Simulation summary

[r2SCAN+rVV10 with HSE06 band edges] Pbcm TlF(100) on F-43m AlP(110): valence offset (film less substrate) = -0.0876 eV, conduction offset (film less substrate) = 1.14 eV
[r2SCAN+rVV10 with HSE06 band edges] trigonal La2O2Se(01-11) covered by cubic Ca3SnO(110): valence offset (film less substrate) = 3.17 eV, conduction offset (film less substrate) = 0.152 eV
[r2SCAN+rVV10 with HSE06 band edges] orthorhombic GeS(001) covered by cubic Ca2Ta2O7(110): valence offset (film less substrate) = -1.84 eV, conduction offset (film less substrate) = 0.182 eV
[r2SCAN+rVV10 with HSE06 band edges] monoclinic Ga2O3(100) covered by tetragonal LaCuOSe(100): valence offset (film less substrate) = 2.93 eV, conduction offset (film less substrate) = 1.38 eV
[r2SCAN+rVV10 with HSE06 band edges] cubic AlP(100) covered by cubic PbTiO3(100): valence offset (film less substrate) = -1.61 eV, conduction offset (film less substrate) = -1.17 eV
[r2SCAN+rVV10 with HSE06 band edges] P4/nmm SnO(001) on Cm AlGa3N4(010) [wurtzite (11-20)]: valence offset (film less substrate) = 1.24 eV, conduction offset (film less substrate) = -2.25 eV
[r2SCAN+rVV10 with HSE06 band edges] tetragonal CsN3(110) covered by rhombohedral BaNiF6(11-20): valence offset (film less substrate) = -3.08 eV, conduction offset (film less substrate) = -4.50 eV
[r2SCAN+rVV10 with HSE06 band edges] SnSe(010) [Cmcm] covered by cubic CaO(100): valence offset (film less substrate) = -1.96 eV, conduction offset (film less substrate) = 2.86 eV
[r2SCAN+rVV10 with HSE06 band edges] cubic PbSe(110) covered by tetragonal Sr4P2O(110), fit 2: valence offset (film less substrate) = -0.174 eV, conduction offset (film less substrate) = 1.42 eV
[r2SCAN+rVV10 with HSE06 band edges] cubic PbTiO3(110) covered by hexagonal YSF(10-10): valence offset (film less substrate) = 1.15 eV, conduction offset (film less substrate) = 1.98 eV
[r2SCAN+rVV10 with HSE06 band edges] tetragonal SnO2(101) covered by trigonal BaMg2P2(0001): valence offset (film less substrate) = 2.40 eV, conduction offset (film less substrate) = 1.30 eV
[r2SCAN+rVV10 with HSE06 band edges] rhombohedral NaHoS2(10-14) covered by cubic RbF(100) (remark: 4f levels left out): valence offset (film less substrate) = -4.97 eV, conduction offset (film less substrate) = -0.339 eV